Calculated properties

PET-MAD-S 1.6 (machine-learned potential) gives orthorhombic zinc silicon arsenide (ZnSiAs2) in Pna21 an enthalpy of formation of -0.27 eV/atom. Measurements on ZnSiAs2 (I-42d) find a formation enthalpy of -92.9 kJ/mol.
vdW-DF-cx predicts that Zn2GaAl2 in I4/mmm has an enthalpy of formation of 0.13 eV/atom.
HSE06 gives tetragonal YTiNb2Ge2 in P4mm an enthalpy of formation of -0.61 eV/atom.
r²SCAN gives Ca2Zn3Se5 in R3m an enthalpy of formation of -1.23 eV/atom.
PET-OMAD-S+D3(BJ) (machine-learned potential) predicts that trigonal ordered Cs0.5K0.5RbTe in P-3m1 has an enthalpy of formation of -1.03 eV/atom.
PET-OMat-S (machine-learned potential) gives tetragonal CoPb2 in I4/mcm an enthalpy of formation of 0.30 eV/atom.
PBEsol predicts that Ga3B4Sb7 in R3m has an enthalpy of formation of 0.32 eV/atom.
r²SCAN-L predicts that orthorhombic HfMo3C4 in Cmmm has an enthalpy of formation of -0.23 eV/atom.
PET-OMat-S (machine-learned potential) gives monoclinic Ge2BiInSe5 in Cm an enthalpy of formation of -0.30 eV/atom.
HSE06 predicts that Mn2Co3Al in Cmmm (remark: doubtful) has an enthalpy of formation of -0.20 eV/atom.
HSE06 gives trigonal ordered In0.25Ga0.625Al0.125As in P3m1 (remark: doubtful: it includes the strain energy of another functional's geometry) an enthalpy of formation of -0.44 eV/atom.
r²SCAN+rVV10 gives ReNb2S2Se4 in P3m1 an enthalpy of formation of -0.74 eV/atom.
r²SCAN predicts that ZnBi2TiO6 in R3 has an enthalpy of formation of -1.96 eV/atom.
r²SCAN gives orthorhombic ordered Mg0.5Cd0.5Se0.75S0.25 in Pmm2 an enthalpy of formation of -1.08 eV/atom.
HSE06 gives Hf2TaNb5S12 in P1 an enthalpy of formation of -1.28 eV/atom.
PBEsol gives trigonal CoBi2O6 in P-31m an enthalpy of formation of -0.74 eV/atom.